r2SCAN+rVV10 gives tetragonal NaBa₈Sb₇O₂₄ [I4̄m2] a ΔE_f of -2.4 eV per atom. r2SCAN+rVV10 predicts that the (22-1) surface of Cd2In6Sn2AsP9 [P2] (remark: may be polar) has a specific surface energy of 0.9 J/m^2. r2SCAN+D4 predicts that AuSe [C2/m] has a theoretical density of 9.55 g/cm3 and an energy relative to competing phases of -70 meV/atom. r2SCAN meta-GGA gives orthorhombic Zn₂InPN₄ [Pmn2₁] a κ_ph,a (300 K, r2SCAN BTE) of 31.44 W/mK, a lattice thermal cond. κ_latt ∥ b (T = 300 K, r2SCAN, Boltzmann eq.) of 23.62 W/mK, a lattice thermal conductivity along the c axis at 300 K (BTE, r2SCAN) of 31.38 W/mK, a cutoff MFP giving half of the total lattice thermal conductivity at 300 K by the BTE with the r2SCAN meta-GGA of 367.5 nm, an isotopically pure average lattice thermal conductivity at 300 K (r2SCAN, BTE) of 29.58 W/mK and a four-phonon scattering rate of heat-carrying phonons normalized to their total rate at 300 K (Boltzmann equation, r2SCAN functional) of 3.7 %.